DFT results

Compound; System; Theory; Carbon-lead distance in the transition-state geometry, for the bond that forms [Å]; Silicon-fluorine distance in the transition-state geometry, for the bond that forms [Å]; Si-C separation at the saddle point (bond broken in the reaction) [Å]; F-Pb separation at the saddle point (bond broken in the reaction) [Å]; Lower bound on the imaginary-mode wavenumber of the transition state [1/cm]
β-PbF2(111); ligand transfer F* + Si(CH3)4 → CH3* + SiF(CH3)3, which hands CH3 to a top Pb atom (originally bonded to 7 F), 1.35 nm² cell; r2SCAN+rVV10; 2.59; 1.71; 2.40; 2.58; 199